Calculated properties

(0 1 0) Ba₂Cu₂BiS₅ surface [C2/m, monoclinic], 6.0 Å film; r2SCAN+D3(BJ)-ATM; vacuum work function: 4.1 eV
(101̄0) La₃Pt₂NiSn₃ surface [P6̄2m, hexagonal], 19.7 Å film; DFT-PBEsol; density of states within about 0.2 eV of the Fermi energy: 0.436 states/eV per atom
MgY₂Sn₉ [P4/mmm, tetragonal], neutral interstitial O atom, 24-atom cell; DFT-r2SCAN; largest host-atom relaxation distance: 0.577 Å
scheelite lutetium(III) phosphate; HISS; calculated lowest direct bandgap: 8.906 eV; vs experiment: LuPO4 (I41/amd): band gap = 8.27 eV (approximate value)
(1 1 0) FeRh₂In surface [Fm3̄m, cubic], 6.5 Å film; HSE12s; vacuum work function: 4.4 eV
Cd₃Pb₅Sn₂Se₄Te₆ [C2, monoclinic]; DFT-HSE06 (remark: doubtful: it includes the strain energy of another functional's geometry); formation energy from the elements: -0.4 eV per atom
CuAlSeTe [Cc, monoclinic]; DFT-r2SCAN; compression modulus: 63 GPa
WCrFeAl [F4̄3m, cubic]; PET-OMat-S (machine-learned potential); volume: 13 Å^3/atom
(1 0 0) TiAg₄ surface [I4/m, tetragonal], 12.8 Å film; SevenNet-l3i5 (machine-learned potential); surface energy: 1.3 J/m²
ScZr₄N [P1̄, triclinic]; DFT-PBEsol; density of states within about 0.4 eV of the Fermi energy: 0.971 states/eV per atom
FeIr₆Ga₅ [C2/m, monoclinic], Pd at the Ir position (next to 1 Fe and 7 Ga), 1 in 12; DFT-r2SCAN; density of states within about 0.4 eV of the Fermi energy: 0.337 states/eV per atom; spin polarization around the Fermi energy: -17.47 %; total spin magnetic moment of the cell: 8.406 μ_B; maximum spin magnetic moment on a single atom: 3.404 μ_B
(1 0 0) CoAg₃Cu₂ surface [C2/m, monoclinic], 4.1 Å film; HSE12; calculated band gap: 0.0 eV
MoPd₇ [I4/mmm, tetragonal]; MEAM (force field); C44: 82.20 GPa; Poisson's ratio (Hill): 0.378; polycrystalline longitudinal sound velocity: 4.888 km/s; shear sound speed (polycrystalline): 2.168 km/s; θD from elastic constants: 296.9 K
hexagonal gallium monosulfide, Te at the S position, 1 in 16; PET-OMat-S+D3(BJ) (machine-learned potential); substitution energy: 1.2 eV
SrO [P63/mmc], (10-11) surface, 14.9 Å film; N12-SX; calculated band gap: 3.1 eV; vs experiment: bulk SrO (Fm-3m): band gap = 5.8 eV
HfRh₂Zn [P4/mmm, tetragonal], neutral Zn vacancy, 32-atom cell, from the pure elements; r2SCAN+SOC (remark: doubtful: it includes the strain energy of another functional's geometry); energy of formation: 2.4 eV
galena (PbS) [Fm-3m], Pd substituting for Pb, 1 in 16; DFT-r2SCAN; substitution energy: 2.6 eV
Co₂InAg₃Cu₄ [Amm2, orthorhombic]; DFT-PBEsol; formation energy from the elements: 0.1 eV per atom
HfIn₂, (001)-oriented slab, about 13 Å thick, with Al for the outermost In; DFT-HSE06; vacuum work function: 4.0 eV
eta-Fe₅Si₃, Al at the Fe position (15-fold site), 1 in 20; DFT-PBEsol; substitution energy: 0.0 eV
ZrTa₂Fe₃ [P4/mmm, tetragonal]; DFT-PBEsol; volume: 14 Å^3/atom
ruthenia [P4₂/mnm, tetragonal]; PBEsol+DMFT; maximum PM-phase persistent d-shell moment: 0.660 μ_B; instantaneous d-shell moment (maximum over sites): 1.663 μ_B; quasiparticle mass enhancement 1/Z: 1.666
Rb₂CdCl₂Br₂ [I4/mmm, tetragonal]; r2SCAN+D4; electron band mass: 0.46 m0
VNi₅ [Cmmm, orthorhombic]; PET-OMat-S (machine-learned potential); formation energy from the elements: -0.2 eV per atom
Ti8N4O [P-4m2], neutral Ti vacancy (next to 1 N and 2 O), 26-atom cell, from the pure elements; DFT-PBEsol; energy of formation: 2.7 eV
(112̄0) MgY₂CoO₆ surface [R3̄, rhombohedral], 8.1 Å film; SevenNet-0 (machine-learned potential); surface energy: 0.8 J/m²
Zr₂TeSe [Amm2, orthorhombic]; PET-OMat-S (machine-learned potential); volume: 22 Å^3/atom
V₃Cr₅ [Im3̄m, cubic], neutral vanadium-on-Cr antisite (next to 8 Cr), 32-atom cell, Cr-rich; r2SCAN+rVV10; energy of formation: -0.5 eV
In₂Ga₂S₃Se [Cm, monoclinic], ultrathin sheet, 1 layer; SCAN (remark: doubtful); E_vac − E_VBM: 6.4 eV
(1 1 0) VAlO₃ surface [P2₁/m, monoclinic], 10.4 Å film; DFT-HSE06 (remark: not the ground state); magnetic moment per atom: 0.4 μ_B/atom
(1 0 0) Cs₃AuGe₄ surface [Pmmn, orthorhombic], 7.1 Å film; HISS; electron affinity (EA): 1.4 eV
MgScNi [P31m], Co substituting for Ni (9-fold site), 1 in 9; DFT-r2SCAN; substitution energy: 0.7 eV